{"formula": "Lu1 O3 Sc1", "sg": "C2/m, no. 12", "case": "(001) facet, film thickness 11.7 Å", "xc": "PBE", "surface energy per unit area [J/m²]": 0.93}